Computed values

compound, case, method, remark, result
reaction Ru(dmbd)(CO)3* → Ru(CH3C(CH2)C(CH2)CH2)(CO)3* + H* on Ru(10-15) precovered with 1.2 dmbd per nm², "1.69 nm² cell, dmbd: 2,3-dimethylbutadiene", rev-vdW-DF2, -, "dTS(C-H), breaking bond 1.51 angstrom; abs(ν_imag) at the TS, rigid slab 976 1/cm; q_ads(TS), net Bader charge -1.82 e; ZPE correction to the forward barrier -0.09 eV"
step from cyclo[CH2CHCHCH2CHCHCHCH]* and O* (initial state) to cyclo[CH2CHCHCHCHCHCHCH]* and OH* (final state) on the Rh(100) facet, -, rev-vdW-DF2, -, "dTS(C-H), breaking bond 1.33 angstrom; transition-state H–O distance for the bond being formed 1.30 angstrom; abs(ν_imag) at the TS, rigid slab 1442 1/cm; q_ads(TS), net Bader charge -0.81 e; ZPE correction to the forward barrier -0.13 eV"
decomposition of surface-bound CH2CH(CH)O to surface-bound CHCH(CH)O and hydrogen adatom on Ir(100), -, rev-vdW-DF2, -, "dTS(C-H), breaking bond 1.42 angstrom; abs(ν_imag) at the TS, rigid slab 576 1/cm; q_ads(TS), net Bader charge -0.65 e; ZPE correction to the forward barrier -0.16 eV"
reaction Sc(Me-amd)Cp2* → Sc(cyclo[CCHCHCHCH])(Me-amd)(Cp)* + H* on Al/Sc-terminated Al3Sc(111) precovered with 2.0 Me-amd per nm², "2.03 nm² cell, Me-amd: N,N'-dimethylacetamidinate", rev-vdW-DF2, -, "dTS(C-H), breaking bond 1.72 angstrom; abs(ν_imag) at the TS, rigid slab 1002 1/cm; q_ads(TS), net Bader charge -0.97 e; ZPE correction to the forward barrier -0.20 eV"
the reaction CHCHCHCH* → CHCHCCH* + H* on Hf/N-terminated HfN(100), -, rev-vdW-DF2, -, "dTS(C-H), breaking bond 1.50 angstrom; abs(ν_imag) at the TS, rigid slab 791 1/cm; q_ads(TS), net Bader charge -1.89 e; ZPE correction to the forward barrier -0.18 eV"
reaction Mo(N(CH3)2)4* → Mo(CH3NCH2)(N(CH3)2)3* + H* on Si-terminated tetragonal MoSi2(112) precovered with 19.4 Mo per nm², 1.65 nm² surface supercell, rev-vdW-DF2, -, "dTS(C-H), breaking bond 1.44 angstrom; abs(ν_imag) at the TS, rigid slab 817 1/cm; q_ads(TS), net Bader charge -1.01 e; ZPE correction to the forward barrier -0.13 eV"
surface step chd* → cyclo[CH2CHCHCHCHCH]* + H* on the Mo(110) surface carrying 8.0 preadsorbed Cl per nm², "1.12 nm² cell, chd: 1,3-cyclohexadiene", rev-vdW-DF2, "the barrier may be too low, as DFT didn't follow the whole path", "dTS(C-H), breaking bond 1.72 angstrom; abs(ν_imag) at the TS, rigid slab 1075 1/cm; q_ads(TS), net Bader charge 0.00 e; ZPE correction to the forward barrier -0.19 eV"
reaction cyclo[CH2CH2CHCHCH]* → CpH* + H* on Al/Cu-terminated η2-CuAl(001) (axes b < c < a), -, rev-vdW-DF2, -, "dTS(C-H), breaking bond 1.88 angstrom; abs(ν_imag) at the TS, rigid slab 381 1/cm; q_ads(TS), net Bader charge -1.74 e; ZPE correction to the forward barrier -0.18 eV"
the reaction Ti(C6H6)2* → Ti(cyclo[CCHCHCHCHCH])(C6H6)* + H* on Si-terminated C54-TiSi2(111) precovered with 5.5 I per nm², 1.82 nm² cell, rev-vdW-DF2, "the barrier may be too low, as DFT didn't follow the whole path", "dTS(C-H), breaking bond 1.55 angstrom; abs(ν_imag) at the TS, rigid slab 685 1/cm; q_ads(TS), net Bader charge 0.07 e; ZPE correction to the forward barrier -0.17 eV"
Pt(cod)* + O* ⟶ Pt(cyclo[CH2CH2CHCHCH2CHCHCH])* + OH* over platinum(111), "cod: 1,5-cyclooctadiene", rev-vdW-DF2, -, "dTS(C-H), breaking bond 1.51 angstrom; transition-state H–O distance for the bond being formed 1.13 angstrom; abs(ν_imag) at the TS, rigid slab 895 1/cm; q_ads(TS), net Bader charge -0.07 e; ZPE correction to the forward barrier -0.19 eV"
reaction Ni(iPr-dad)2* → Ni(CH3CH(CH3)NCHCHNC(CH3)CH3)(iPr-dad)* + H* on Al/Ni-terminated NiAl(110) precovered with 21.9 Ni per nm², "1.64 nm² cell, iPr-dad: 1,4-diisopropyl-1,4-diazabutadiene", rev-vdW-DF2, -, "dTS(C-H), breaking bond 1.70 angstrom; abs(ν_imag) at the TS, rigid slab 814 1/cm; q_ads(TS), net Bader charge -0.55 e; ZPE correction to the forward barrier -0.20 eV"
reaction Hf(CH3)2Cp2* → Hf(cyclo[CCHCHCHCH])(CH3)2(Cp)* + H* on Si-terminated HfSi(210) (axes b < c < a), -, rev-vdW-DF2, -, "dTS(C-H), breaking bond 1.61 angstrom; abs(ν_imag) at the TS, rigid slab 1037 1/cm; q_ads(TS), net Bader charge -0.68 e; ZPE correction to the forward barrier -0.20 eV"
the reaction CH3C(CH2)CH2* → CH3C(CH)CH2* + H* on Al/Cu-terminated θ-CuAl2(101), -, rev-vdW-DF2, -, "dTS(C-H), breaking bond 1.56 angstrom; abs(ν_imag) at the TS, rigid slab 1060 1/cm; q_ads(TS), net Bader charge -1.33 e; ZPE correction to the forward barrier -0.18 eV"
reaction Ni(CH2CHCH2)(Cp)* → Ni(cyclo[CCHCHCHCH])(CH2CHCH2)* + H* on Ni/Si-terminated NiSi(111) precovered with 7.8 Ni per nm², 1.16 nm² surface supercell, rev-vdW-DF2, -, "dTS(C-H), breaking bond 1.75 angstrom; abs(ν_imag) at the TS, rigid slab 812 1/cm; q_ads(TS), net Bader charge -0.92 e; ZPE correction to the forward barrier -0.13 eV"
reaction Ni(CH2CHCH2)(Cp)* → Ni(CH2CHCH)(Cp)* + H* on Ni-terminated δ-Ni2Si(100) (axes b < a < c) precovered with 3.8 Cl per nm², 1.05 nm² surface supercell, rev-vdW-DF2, "the barrier may be too high, as the path starts above the reactants' lowest state; the layer rearranges into a higher form than its reference, and a lower one may exist", "dTS(C-H), breaking bond 1.65 angstrom; abs(ν_imag) at the TS, rigid slab 361 1/cm; q_ads(TS), net Bader charge -0.35 e; ZPE correction to the forward barrier -0.16 eV"
CH3N(CH2)CH3* → CH3N(CH)CH3* + H* step on Al-terminated D0₂₃-ZrAl3(110), -, rev-vdW-DF2, -, "dTS(C-H), breaking bond 1.72 angstrom; abs(ν_imag) at the TS, rigid slab 1016 1/cm; q_ads(TS), net Bader charge -1.59 e; ZPE correction to the forward barrier -0.20 eV"
CH2C(CH)N(ads) → CHC(CH)N(ads) + H(ads) on CoSi2(110) with mixed Co/Si termination, -, rev-vdW-DF2, -, "dTS(C-H), breaking bond 1.82 angstrom; abs(ν_imag) at the TS, rigid slab 630 1/cm; q_ads(TS), net Bader charge -2.73 e; ZPE correction to the forward barrier -0.14 eV"
reaction Ru(acac)* → Ru(CH3C(O)CHC(CH2)O)* + H* on Al/Ru-terminated RuAl(110), acac: acetylacetonate, rev-vdW-DF2, -, "dTS(C-H), breaking bond 1.44 angstrom; abs(ν_imag) at the TS, rigid slab 727 1/cm; q_ads(TS), net Bader charge -1.41 e; ZPE correction to the forward barrier -0.16 eV"